compound	symmetry	case	functional	remark	computed minimum direct band gap [eV]
GaSbSeTe<sub>2</sub>	#12	-	HSE06+D3(BJ)	doubtful: it relaxed to a cell whose proportions differ from the given one's by over 8%	0.319
Br<sub>8</sub>CaSr<sub>3</sub>	#139	+1.5% axial strain in the [001] direction	GW (G0W0 from r²SCAN)	-	6.276